First-principles data

Crystal  Symmetry  System  Functional  Remark  ΔE<sub>f</sub> [eV]
Pt9AuCu2  P4/mmm  neutral Au vacancy, 48-atom cell, from the pure elements  SOGGA  doubtful: it includes the strain energy of another functional's geometry  1.48